Computed values

Calculations on HgZrF6 [Fm-3m, cubic] with r2SCAN+SOC yield a valence spin splitting of 0.00 meV, a valence spin splitting coefficient α of 0.00 eV Å, a conduction spin splitting of 0.00 meV and a conduction spin splitting coefficient α of 0.00 eV Å.
With r2SCAN+SOC, we obtain for LiZnP3O9 [P212121, orthorhombic] a valence spin splitting of 3 meV and a conduction spin splitting of 0.00 meV.
Calculations on TaS2Br2 [P-1] with r2SCAN+SOC yield a valence spin splitting of 0.00 meV, a valence spin splitting coefficient α of 0.00 eV Å, a conduction spin splitting of 0.00 meV and a conduction spin splitting coefficient α of 0.00 eV Å.
Calculations on YIn3S6 [P21/m] with r2SCAN+SOC yield a valence spin splitting of 0.00 meV, a valence spin splitting coefficient α of 0.00 eV Å, a conduction spin splitting of 0.00 meV and a conduction spin splitting coefficient α of 0.00 eV Å.
Calculations on Ca2NAt [P63/mmc, hexagonal] with r2SCAN+SOC yield a valence spin splitting of 0.00 meV, a valence spin splitting coefficient α of 0.00 eV Å, a conduction spin splitting of 0.00 meV and a conduction spin splitting coefficient α of 0.00 eV Å.
Calculations on AcBeH5 [R-3c, rhombohedral] with r2SCAN+SOC yield a valence spin splitting of 0.00 meV, a valence spin splitting coefficient α of 0.00 eV Å, a conduction spin splitting of 0.00 meV and a conduction spin splitting coefficient α of 0.00 eV Å.
Calculations on Sc2TiO5 [Cmc21, orthorhombic] with r2SCAN+SOC yield a valence spin splitting of 0.00 meV and a conduction spin splitting of 1 meV.
With r2SCAN+SOC, we obtain for BiScCl6 [C2, monoclinic] a valence spin splitting of 20 meV and a conduction spin splitting of 140 meV.
Calculations on AcH(CN2) [Cmcm, orthorhombic] with r2SCAN+SOC yield a valence spin splitting of 0.00 meV, a valence spin splitting coefficient α of 0.00 eV Å, a conduction spin splitting of 0.00 meV and a conduction spin splitting coefficient α of 0.00 eV Å.
With r2SCAN+SOC, we obtain for Ba3Y2O6 [I4/mmm, tetragonal] a valence spin splitting of 0.00 meV, a valence spin splitting coefficient α of 0.00 eV Å, a conduction spin splitting of 0.00 meV and a conduction spin splitting coefficient α of 0.00 eV Å.
With r2SCAN+SOC, we obtain for AgPaSiO5 [C2/c, monoclinic] a valence spin splitting of 0.00 meV, a valence spin splitting coefficient α of 0.00 eV Å, a conduction spin splitting of 0.00 meV and a conduction spin splitting coefficient α of 0.00 eV Å.
With r2SCAN+SOC, we obtain for C11H14N2O6S [P21, monoclinic] a valence spin splitting of 0.00 meV and a conduction spin splitting of 0.00 meV.
With r2SCAN+SOC, we obtain for Ca3O2(SO4) [Cmc21, orthorhombic] a valence spin splitting of 0.00 meV and a conduction spin splitting of 0.00 meV.
Calculations on RaSiH6 [R-3m, rhombohedral] with r2SCAN+SOC yield a valence spin splitting of 0.00 meV, a valence spin splitting coefficient α of 0.00 eV Å, a conduction spin splitting of 0.00 meV and a conduction spin splitting coefficient α of 0.00 eV Å.
Calculations on Cs3AcBi2Se6 [C2/m, monoclinic] with r2SCAN+SOC yield a valence spin splitting of 0.00 meV, a valence spin splitting coefficient α of 0.00 eV Å, a conduction spin splitting of 0.00 meV and a conduction spin splitting coefficient α of 0.00 eV Å.
With r2SCAN+SOC, we obtain for PtOF2 [Pca21] a valence spin splitting of 57 meV, a valence spin splitting coefficient α of 0.28 eV Å, a conduction spin splitting of 7 meV and a conduction spin splitting coefficient α of 0.13 eV Å.
Calculations on C2H6N4O [P21/c, monoclinic] with r2SCAN+SOC yield a valence spin splitting of 0.00 meV, a valence spin splitting coefficient α of 0.00 eV Å, a conduction spin splitting of 0.00 meV and a conduction spin splitting coefficient α of 0.00 eV Å.
With r2SCAN+SOC, we obtain for RhSb2 [P21/c] a valence spin splitting of 0.00 meV, a valence spin splitting coefficient α of 0.00 eV Å, a conduction spin splitting of 0.00 meV and a conduction spin splitting coefficient α of 0.00 eV Å.
Calculations on rhodium oxyhydroxide [Pmn21, orthorhombic] with r2SCAN+SOC yield a valence spin splitting of 0.00 meV and a conduction spin splitting of 4 meV.
With r2SCAN+SOC, we obtain for TlBrO4 [Pnma, orthorhombic] a valence spin splitting of 0.00 meV, a valence spin splitting coefficient α of 0.00 eV Å, a conduction spin splitting of 0.00 meV and a conduction spin splitting coefficient α of 0.00 eV Å.
With r2SCAN+SOC, we obtain for barium hexafluoroarsenate [P1, triclinic] a valence spin splitting of 3 meV and a conduction spin splitting of 0.00 meV.
With r2SCAN+SOC, we obtain for antimony(III) telluride [C2/m, monoclinic] a valence spin splitting of 0.00 meV, a valence spin splitting coefficient α of 0.00 eV Å, a conduction spin splitting of 0.00 meV and a conduction spin splitting coefficient α of 0.00 eV Å.
With r2SCAN+SOC, we obtain for Fr2VSe2S [C2/m] a valence spin splitting of 0.00 meV, a valence spin splitting coefficient α of 0.00 eV Å, a conduction spin splitting of 0.00 meV and a conduction spin splitting coefficient α of 0.00 eV Å.
With r2SCAN+SOC, we obtain for Ag2MgSiSe4 [I-42m] a valence spin splitting of 0.00 meV, a valence spin splitting coefficient α of 0.06 eV Å, a conduction spin splitting of 0.00 meV and a conduction spin splitting coefficient α of 0.05 eV Å.